DFT results

We ran r2SCAN on the 10 O atoms (those within 4 Å of the defect) at an O vacancy (charge +2; the missing O was bonded to 2 Ga and 1 Zn; nearest metals Ga at 1.6 Å, Zn at 1.9 Å, Zn at 2.5 Å, Ga at 2.8 Å and Zn at 3.1 Å) in amorphous InGaZnO4 (remark: not checked against measurements; a learned potential made the glass; includes a lasting rearrangement of the glass; without the cell's charged background, about 0.2 eV higher per unit of positive charge) and found that its average initial-state O 1s core-level binding energy shift relative to the same atoms in the defect-free structure is 0.38 eV.